compound; case; functional; Δz(SiBr, t = 73.42 fs) [Å]; Δz(SiBr, t = 87.69 fs) [Å]; Δz(SiBr, t = 100.46 fs) [Å]
hydrogen-terminated silicon (111) surface (one H per topmost atom) after replacing 0.9 hydrogen atoms per square nanometer with bromine; recoil ejection of SiBr from the surface, kick along the outward normal to the group SiBr as a whole, which has 3 Si-Si bonds to the surface and whose Si lies 2.26 Å below the highest atom, 1.15 nm² cell at 0 K, one trajectory after a recoil of 18.78 eV; r2SCAN molecular dynamics; 3.52; 4.08; 4.57